DFT results

At the RPBE on rescaled r2SCAN geometries level, (111) cleavage with Cu replacing Ir atoms at the fracture plane in Ir [Fm-3m, no. 225] (Γ_Cu = 3.91 nm⁻² (1 per 4 primitive 2D cells), cell charge q = 0, cleaved between atomic planes spaced by 2.22 Å) (remark: the same calculation in r2SCAN missed its lab check) shows a segregation energy per Cu atom from the bulk to the relaxed fracture surface (negative for an embrittler) of -0.24 eV and a change in relaxed work of separation ΔW_sep/W_sep,0 relative to the pure crystal of -3.6 %.
According to PBEsol on rescaled r2SCAN geometries, (0001) cleavage with Cu replacing Ru atoms at the fracture plane in Ru [P63/mmc, no. 194] (Γ_Cu = 5.26 nm⁻² (1 per 3 primitive 2D cells), cell charge q = 0, cleaved between atomic planes spaced by 2.13 Å) (remark: the same calculation in r2SCAN missed its lab check) has a segregation energy per Cu atom from the bulk to the relaxed fracture surface (negative for an embrittler) of -0.91 eV and a change in relaxed work of separation ΔW_sep/W_sep,0 relative to the pure crystal of -12.6 %.